Calculated properties

[DFT-HSE06] Sr6BiFe(BO3)6 (R-3): calculated least direct gap = 3.30 eV, calculated band gap with spin-orbit coupling = 3.22 eV
[DFT-HSE06] Sr4N2S (Cmcm): calculated least direct gap = 1.57 eV, calculated band gap with spin-orbit coupling = 1.32 eV
[DFT-HSE06] GaGeS3 (C2/m): calculated least direct gap = 2.58 eV, calculated band gap with spin-orbit coupling = 2.19 eV
[DFT-r2SCAN] KPaO2Se (P4mm): calculated least direct gap = 2.13 eV, calculated band gap with spin-orbit coupling = 1.56 eV
[DFT-HSE06] Sr2InGaO5 (Cmc21): calculated least direct gap = 3.98 eV, calculated band gap with spin-orbit coupling = 3.88 eV
[DFT-HSE06] ThU4O10 (C2): calculated least direct gap = 2.70 eV
[DFT-HSE06] CaMgBe2H8 (P-3): calculated least direct gap = 5.52 eV, calculated band gap with spin-orbit coupling = 5.19 eV
[DFT-HSE06] LaPd2F8 (C2/m): calculated least direct gap = 2.48 eV
[DFT-HSE06] C2H8NO6P (P21/c): calculated least direct gap = 7.15 eV, calculated band gap with spin-orbit coupling = 7.15 eV
[DFT-HSE06] Li2Fe(PO4)2 (P-1): calculated least direct gap = 2.52 eV
[DFT-HSE06] CuAuCl4 (C2/c): calculated least direct gap = 1.51 eV, calculated band gap with spin-orbit coupling = 1.52 eV, calculated least direct gap with spin-orbit coupling = 1.55 eV
[DFT-HSE06] PbHgF6 (R-3): calculated least direct gap = 3.08 eV, calculated band gap with spin-orbit coupling = 2.97 eV, calculated least direct gap with spin-orbit coupling = 2.97 eV
[DFT-HSE06] wurtz-stannite Li2CdSnS4: calculated least direct gap = 3.07 eV, calculated band gap with spin-orbit coupling = 3.05 eV, calculated least direct gap with spin-orbit coupling = 3.05 eV [lab value: band gap 3.26 eV (orthorhombic)]
[DFT-HSE06] SrEuH2Cl2 (P4mm): calculated least direct gap = 2.71 eV
[DFT-HSE06] AgInP2Se6 (P-31c): calculated least direct gap = 1.58 eV, calculated band gap with spin-orbit coupling = 1.43 eV
[DFT-HSE06] Y2Ag2Se3S (Cm): calculated least direct gap = 1.82 eV, calculated band gap with spin-orbit coupling = 1.82 eV
[DFT-HSE06] KVO2(SO4)·H2O (P212121): calculated least direct gap = 3.08 eV, calculated band gap with spin-orbit coupling = 3.08 eV
[r²SCAN+U] Cs2TlCuF6 (I4/mmm): calculated least direct gap = 0.42 eV, calculated band gap with spin-orbit coupling = 0.11 eV
[DFT-HSE06] pharmacolite (CaHAsO4·2H2O): calculated least direct gap = 6.34 eV, calculated band gap with spin-orbit coupling = 6.33 eV
[DFT-HSE06] Na6MnTe4 (P63mc): calculated least direct gap = 2.60 eV, calculated band gap with spin-orbit coupling = 2.50 eV
[DFT-HSE06] K2Sn3Br8 (C2/m): calculated least direct gap = 3.36 eV, calculated band gap with spin-orbit coupling = 3.16 eV, calculated least direct gap with spin-orbit coupling = 3.30 eV
[DFT-HSE06] RbBaUO4 (I4mm): calculated least direct gap = 3.68 eV
[DFT-HSE06] CdGeO3 ilmenite (R-3): calculated least direct gap = 3.52 eV, calculated band gap with spin-orbit coupling = 3.36 eV
[DFT-HSE06] C17H10N2O4 (P-1): calculated least direct gap = 3.87 eV, calculated band gap with spin-orbit coupling = 3.87 eV